First-principles data

Formula & Case & Functional & Remark & Overall barrier (largest rise from any state to a later one, desorption included) [eV] \\
\hline
non-crystalline HfF$_{4}$ & ligand transfer F* + Al(C2H5)3 → C2H5* + AlF(C2H5)2, which hands C2H5 to a top Hf atom (originally bonded to 6 F), surface unit cell of 1.39 nm² & HSE06-D3(BJ)//r2SCAN+rVV10 & r2SCAN+rVV10 missed its lab check on barriers; a higher saddle may lie on the way; a lower path may exist; a more strongly bound state lies off this path; one site of one small amorphous model & 1.99 \\